Calculated properties

We ran rVV10 on WVS₃Se (space group #156) ((0001) biaxial strain, ε = +0.5%) and found that its mean atomic volume is 19.1 Å³ per atom.
When TaNbV₃ (space group #8) is calculated with r2SCAN+SOC, the density of states N(E) averaged over approximately EF ± 0.2 eV is 1.457 states/eV per atom.
When Cu₂NiZrO₄ (space group #10) is calculated with vdW-DF-cx (remark: doubtful), the me* is 1.56 m0.
When LaMg₂Zn₂ (space group #12) is calculated with LDA, the mean atomic volume is 22.0 Å³ per atom.
We ran PBEsol on BaCaSiBi (space group Pmmm) and found that its mean atomic volume is 29.6 Å³ per atom.
We ran r2SCAN on BaCuAl₂ (space group #166) (same cell size and shape as BaPtAl₂) and found that its mean nearest-neighbour (NN) spacing is 2.809 Å and its mean bond length between the Cu site and its 6 nearest neighbours is 2.559 Å.
We ran r2SCAN on BaAuGa₂Si (space group #107) and found that its resistivity ρ at 300 K is 29.9 μΩ cm.
When LaSc₃N₄ (space group #215) is calculated with PBEsol (remark: without LO-TO splitting), the highest Γ-point phonon frequency is 582 cm⁻¹.
When CdSe0.4Te0.6 (alloy) is measured, the band gap is 1.32 eV (minimum of gap versus composition). When Cd5Se2Te3 (space group R3m) is calculated with LDA (remark: doubtful: the gap is so narrow that the bands may be crossed or inverted), the computed E_gap is 0.10 eV.
When Ba₂SrHf₂O₇ (space group #139) is calculated with rev-vdW-DF2 (remark: doubtful), the orientationally averaged effective hole mass (harmonic average) is 1.527 m0.
We ran PET-OMat-S (machine-learned potential) on Au₂SnSb (space group #166) ((11-20) biaxial strain, ε = +0.75%) and found that its elastic strain energy is 0.515 meV/atom and its ⟨σ∥⟩ (tension positive) is 0.430 GPa.
When Ta₂WVC₄ (space group #65) is calculated with MACE-MPA-0 (machine-learned potential), the bulk modulus K is 353 GPa.
When Heusler Rh2CuSn (space group Fm-3m) is calculated with mBEEF, the density of states N(E) averaged over approximately EF ± 0.2 eV is 0.383 states/eV per atom and the avg. Fermi velocity vF is 5.476 10⁵ m/s.
We ran r2SCAN0 on Sr₂GeO₄ (space group #40) ((010) biaxial strain, ε = -2%) and found that its computed smallest direct gap is 6.000 eV.
When Th₃S₃H₃IBr₂ (space group #8) is calculated with r2SCAN+D3(BJ) (remark: doubtful), the me* is 1.42 m0.
When HgCd2SSe2 (space group P3m1) is calculated with LDA, the computed E_gap is 0.00 eV.